When GeSi$_{4}$ (R-3m) (+1.8% shear strain between [11-20] and [1-100]) is calculated with DFT-PBEsol, the average distance from each atom to its closest neighbor is 2.356 angstrom, the shortest Ge–neighbor distance in the first coordination shell is 2.374 angstrom and the longest center-to-vertex distance in the Ge coordination polyhedron is 2.402 angstrom.
When GeBi$_{2}$Sb$_{2}$Te$_{7}$ (P-3m1) (+1% biaxial strain in the (0001) plane, other dimensions held) is calculated with rev-vdW-DF2, the average distance from each atom to its closest neighbor is 3.069 angstrom, the shortest Te–neighbor distance in the first coordination shell is 3.029 angstrom and the longest center-to-vertex distance in the Te coordination polyhedron is 3.282 angstrom.
When Ti$_{2}$WAl$_{5}$ (Pmm2) (+2% biaxial strain in the (001) plane, other dimensions held) is calculated with DFT-PBEsol, the average distance from each atom to its closest neighbor is 2.725 angstrom, the shortest Al–neighbor distance in the first coordination shell is 2.690 angstrom and the longest center-to-vertex distance in the Al coordination polyhedron is 2.983 angstrom.
When weberite-type Y$_{3}$TaO$_{7}$ (C222$_{1}$) (+1.12% shear strain between [010] and [001]) is calculated with DFT-PBEsol, the average distance from each atom to its closest neighbor is 2.087 angstrom, the shortest Y–neighbor distance in the first coordination shell is 2.195 angstrom and the longest center-to-vertex distance in the Y coordination polyhedron is 2.428 angstrom.
We ran PBE+D3(BJ) on vanadium diselenide (P-3m1) (+2.25% shear strain between [11-20] and [1-100]) and found that its average distance from each atom to its closest neighbor is 2.462 angstrom, its shortest Se–neighbor distance in the first coordination shell is 2.462 angstrom and its longest center-to-vertex distance in the Se coordination polyhedron is 2.480 angstrom.
When a sheet of WReSe4 is calculated with DFT-r2SCAN, the average distance from each atom to its closest neighbor is 2.513 angstrom, the thickness d from the bottommost to the topmost atom is 3.528 angstrom, the unit cell dimension a is 3.261 angstrom, the lattice constant b is 5.790 angstrom and the mean Se-site bond distance (CN = 3) is 2.537 angstrom.
When LaFeAl$_{2}$O$_{6}$ (R32) (on the lattice of LaLuAl2O6) is calculated with DFT-PBE, the average distance from each atom to its closest neighbor is 1.983 angstrom and the mean Fe-site bond distance (CN = 3) is 2.036 angstrom.
When PdSi (P213) (on the lattice of NiSi) is calculated with DFT-PBEsol, the average distance from each atom to its closest neighbor is 2.385 angstrom and the mean Pd-site bond distance (CN = 7) is 2.396 angstrom.
We ran DFT-PBEsol on Mn2NCl (P3m1) (on the lattice of Co2NCl) and found that its average distance from each atom to its closest neighbor is 1.936 angstrom and its average Mn-site bond length (first coordination sphere) is 1.806 angstrom.
We ran DFT-PBE on Mn4SiGe3 (R3) (+3% biaxial strain in the (11-20) plane, other dimensions held) and found that its average distance from each atom to its closest neighbor is 2.428 angstrom, its shortest Ge–neighbor distance in the first coordination shell is 2.427 angstrom and its longest center-to-vertex distance in the Ge coordination polyhedron is 3.025 angstrom.
We ran DFT-PBE on cobalt(II) selenide (Cmcm) (+2% biaxial strain in the (001) plane, other dimensions held) and found that its average distance from each atom to its closest neighbor is 2.497 angstrom, its shortest Se–neighbor distance in the first coordination shell is 2.497 angstrom and its longest center-to-vertex distance in the Se coordination polyhedron is 2.511 angstrom.
We ran DFT-PBEsol on HfZrGe$_{2}$O$_{8}$ (P-4m2) (on the lattice of HfZrTi2O8) and found that its average distance from each atom to its closest neighbor is 1.943 angstrom and its mean Ge-site bond distance (CN = 6) is 1.947 angstrom.